Within r2SCAN + dilute-defect thermodynamics, calcium monosilicide (Cmcm) (0.2 at.% excess Si) (remark: this method missed its lab check on diffusion in compounds; uses lower magnetic states in which it wasn't relaxed) is found to have an effective activation energy at 300 °C of diffusion by the Ca vacancy, formation plus migration (along c) of 1.48 eV, an effective activation energy at 300 °C of diffusion by the Si vacancy, formation plus migration (along c) of 3.25 eV, an effective activation energy at 300 °C of diffusion by the Ca antisite-vacancy pair, formation plus migration (along c) of 8.96 eV, an effective activation energy at 300 °C of diffusion by the divacancy, formation plus migration (along c) of 3.49 eV and an effective activation energy at 300 °C of diffusion by the Ca interstitial, formation plus migration (along c) of 6.28 eV.